First-principles data

Calculations on a Pbcn Hf0.5Zr0.5O2 (100) slab in vacuum (6 cation layers) (planes indexed in a 4.9 × 5.7 × 5.2 Å lattice, alternating hafnium and zirconium planes, NH replacing oxygen at 1 site(s) per 30 Å² on each face) with r²SCAN+rVV10 (remark: not checked against measurements; it may have no barrier to the lower form; only metastable) yield an average Bader charge on the cations of cation plane 1, counting inwards from the surface (mean of the two sides) of 2.55 e, an average Bader charge on the cations of cation plane 2, counting inwards from the surface (mean of the two sides) of 2.61 e and an average Bader charge on the cations of cation plane 3, counting inwards from the surface (mean of the two sides) of 2.68 e.